Calculated properties

Formula; Symmetry; System; Functional; Calculated band gap [eV]
Cs₃PS₂Se; Cm; Cm chemical order, 67% hetero-pairs; DD-RSH-CAM; 3.97
Ge5S2Se8; C2/m; -; HSE06 hybrid DFT; 0.46
PbSe₃TeZn₃; Imm2; in the unit cell of CdZn₃Se₃Te; HSE06 hybrid DFT; 0.66
HfMo₄O₁₆Zr; Pm; (001) plane strained biaxially by -0.8%; CAM-B3LYP; 7.95
Au₂Cs₂HfSe₄; C222; in the unit cell of Cs₂Ag₂HfSe₄; DFT (PBEsol); 1.01
Na2La2SbCl5; I4/mmm; at 1 GPa; rev-vdW-DF2; 0.00
Na2Se; Pn-3m; -; M11; 6.54
CS₂ (carbon disulfide); P4₂/mnm; at a pressure of 1 GPa; r²SCAN+rVV10; 2.72